Simulation summary

Task: estimate the LAK on r2SCAN geometries result for an In atom (neighbours O at 2.09, 2.12, 2.15, 2.17 and 2.21 Å; nearest metal Ga at 3.00 Å; 2.11 Å from the defect) at an O vacancy (charge +1; the missing O was bonded to 1 In, 1 Ga and 2 Zn; nearest metals Ga at 1.6 Å, In at 2.1 Å, Zn at 2.5 Å, Zn at 2.5 Å and Zn at 3.7 Å) in amorphous InGaZnO$_{4}$ cooled from the melt at 3 K/ps (remark: not checked against measurements; a learned potential made the glass; the isotropic part lacks core polarization; this form is never the stable one in HSE06).
Answer: ¹¹⁵In isotropic hyperfine coupling constant 227 MHz, ¹¹⁵In hyperfine interaction along the principal axis of weakest coupling 207 MHz, intermediate-magnitude principal value of the ¹¹⁵In hyperfine tensor 208 MHz and ¹¹⁵In A-tensor principal value (largest by absolute value) 267 MHz